DFT results

MoOCl4* → MoOCl3* + Cl* on Mo(110) precovered with 7.1 CH3/nm², 1.12 nm² cell / r²SCAN+rVV10//rev-vdW-DF2 (remark: the same calculation in rev-vdW-DF2 missed its lab check on clean surfaces' barriers; the barrier may be too high, as the path starts above the reactants' lowest state; the layer rearranges into a higher form than its reference, and a lower one may exist) / apparent activation barrier, referenced to the gas-phase reactant -2.90 eV